Simulation summary

| compound | space group | case | functional | remark | surface formation energy [J/m^2] | experiment |
|---|---|---|---|---|---|---|
| Ga2Al3Sb4As | R3m | (11-20) surface, 8.7 Å film | PET-MAD-S 1.6 (machine-learned potential) | - | 0.62 | - |
| CdZnO2 | #156 | (11-20)-oriented surface, 6.9 Å thick film | RPBE | doubtful: it includes the strain energy of another functional's geometry | 0.49 | - |
| GeSi4C | #44 | (010)-oriented surface, 5.4 Å thick film | SevenNet-0 (machine-learned potential) | - | 0.93 | - |
| Cs2Te | Pnma | (001) surface, 11.4 Å film | DFT-PBEsol | - | 0.17 | - |
| chalcopyrite copper indium diselenide | #122 | (110)-oriented surface, 4.1 Å thick film | DFT (LDA) | doubtful: it includes the strain energy of another functional's geometry | 0.50 | - |
| RuCuAl4 | #97 | (100)-oriented surface, 9.0 Å thick film | PET-OMat-S (machine-learned potential) | - | 1.56 | - |
| Ti3Pt2NiGe3 | #119 | (100)-oriented surface, 4.1 Å thick film | DFT (r2SCAN) | doubtful: it includes the strain energy of another functional's geometry | 1.87 | - |
| PtCu2Al2 | #12 | (001)-oriented surface, 17.8 Å thick film | EAM (force field) | - | 1.70 | - |
| GeSiC | #156 | (11-20)-oriented surface, 8.2 Å thick film | PET-OMat-S (machine-learned potential) | - | 0.91 | - |
| TaWN2 | P-6m2 | (11-20) surface, 5.8 Å film | DFT (r2SCAN) | doubtful: it includes the strain energy of another functional's geometry | 2.41 | - |
| HfTiSi4 | #38 | (010)-oriented surface, 7.2 Å thick film | DFT-PBE | - | 1.90 | - |
| cubic cadmium fluoride | - | (110)-oriented surface, 5.8 Å thick film | DFT-PBEsol | doubtful: it includes the strain energy of another functional's geometry | 0.63 | - |
| titanium nitride | - | (001)-oriented surface, 4.2 Å thick film | DFT (LDA) | - | 1.85 | - |
| SrAu2 | #191 | (11-20)-oriented surface, 12.0 Å thick film | DFT-PBE | - | 0.69 | - |
| InGa2AlSb4 | P3m1 | (11-20) surface, 6.6 Å film | DFT-PBEsol | - | 0.48 | - |
| zirconia | #137 | (100)-oriented surface, 7.2 Å thick film | DFT-PBE | - | 1.01 | ZrO2 (tetragonal, P42/nmc): mean surface energy 0.9 J/m² (powder, nanostructure, surface enthalpy, nanocrystalline, area from XRD crystallite size, oxide melt solution calorimetry) |
| chromium arsenide | #62 | (100)-oriented surface, 11.2 Å thick film | DFT (r2SCAN) | doubtful: it includes the strain energy of another functional's geometry | 1.65 | - |
| TaNbN2 | #187 | (11-20)-oriented surface, 8.9 Å thick film | DFT (LDA) | doubtful: it includes the strain energy of another functional's geometry | 3.63 | - |
| RuRh | #166 | (11-20)-oriented surface, 8.1 Å thick film | PW91 | doubtful: it includes the strain energy of another functional's geometry | 2.60 | - |
| Zr3Cd | #221 | (111)-oriented surface, 10.1 Å thick film | DFT-PBEsol | - | 1.72 | - |
| InGaSTe | Pmn21 | (100) surface, 8.2 Å film | DFT (LDA) | - | 0.30 | - |
| tin carbide | #156 | (11-20)-oriented surface, 3.6 Å thick film | DFT-PBE | - | 0.60 | - |
| YSc5N6 | Cmmm | (010) surface, 6.8 Å film | DFT-PBEsol | - | 1.50 | - |
| HfPdSi | #62 | (010)-oriented surface, 7.7 Å thick film | DFT-PBEsol | - | 2.55 | - |